First-principles data

[DFT-r2SCAN] MnAu5Sb (space group P4/mmm): EFG tensor eigenvalue Vzz for Mn = -0.40 ×10²¹ V/m², EFG asymmetry (Mn) = 0.03, unsigned quadrupole coupling constant (QCC) of Mn = 3.20 MHz, highest-frequency Mn NQR line = 0.958 MHz, EFG tensor eigenvalue Vzz for Sb = 8.86 ×10²¹ V/m², EFG asymmetry (Sb) = 0.07
[r2SCAN+U] C4Mn3O12Tl (space group #155): DOS at the Fermi level (SOC included) = 0.05 per eV per atom
[DFT-r2SCAN] Fe3MgP4Ru3 (space group #187), 99Ru Mössbauer spectroscopy: Ru isomer shift relative to Ru metal = -0.42 mm/s
[DFT-r2SCAN] Au7Ba2Mg (space group #115): N(EF) = 0.43 per eV per atom
[DFT-r2SCAN] AlC2Mn4Si (space group #187): calculated energy band gap = 0.00 eV
[DFT-r2SCAN] AuBa2Ir3Sn4 (space group #115): average QTAIM charge of Ba = 1.30 e, average QTAIM charge of Ir = -1.25 e, average QTAIM charge of Au = -0.79 e, average QTAIM charge of Sn = 0.49 e
[DFT-HSE06] Rb2Sc2PaTe6 (space group C2/m): calculated energy band gap = 1.69 eV
[r2SCAN+rVV10] C9H10N2O4 (space group P-1): E_form = -0.28 eV/atom
[r2SCAN+U] Cs2F6LiV (space group #12): TCW = -0.60 K
[DFT-r2SCAN] Ni3ScSi2 (space group #191): unsigned quadrupole coupling constant (QCC) of Ni = 3.93 MHz, highest-frequency Ni NQR line = 2.15 MHz, EFG tensor eigenvalue Vzz for Si = -4.85 ×10²¹ V/m², EFG asymmetry (Si) = 0.00
[r2SCAN+rVV10] Rb2NiCrS4 (space group Fddd): m*_DOS (electrons) = 4.1 m0, electron effective density of states (Nc) at 300 K = 2.1e+20 per cm³, energy difference from the first conduction band to the next with the same spin = 0.00 eV, opposite-spin CB edge relative to the overall CB minimum = 0.31 eV, mh = 2.0 m0, valence band DOS mass = 2.5 m0
[r2SCAN+U] KNi4O12P3 (space group #58): net magnetization = 0.20 μB per atom